the Ni-Al compound Ni2Al3 (space group P-3m1) (D5₁₃, tension along [0001] with the transverse and shear stresses relaxed to zero) was studied in RPBE (remark: not checked against measurements), where its nominal tensile strain at the stress maximum equals 20 %.